r²SCAN predicts that InSb [Cmcm] (+3.6% (010) biaxial strain) (remark: doubtful: the k-mesh, or the interpolation on it, may be too coarse) has a smallest first-neighbour distance of antimony of 2.869 Å.
r²SCAN predicts that In5PAs2Sb2 [C2/m] has a smallest first-neighbour distance of antimony of 2.975 Å and a distance from antimony to the furthest atom in its first coordination sphere of 3.113 Å.
r²SCAN predicts that InAl2P2Sb [Cm] has a smallest first-neighbour distance of antimony of 2.624 Å and a distance from antimony to the furthest atom in its first coordination sphere of 2.805 Å.